Calculated properties

Crystal	System	Theory	Remark	Segregation energy from substitutional solution in bulk molybdenum (negative when the solute is bound) [eV]
Mo (bcc) sigma-5 (210)[001] symmetric tilt boundary containing Al	one Mo atom replaced by solute per 0.89 nm² of GB, 0.3 Å from the boundary plane	r2SCAN meta-GGA	this method missed its lab check	-0.27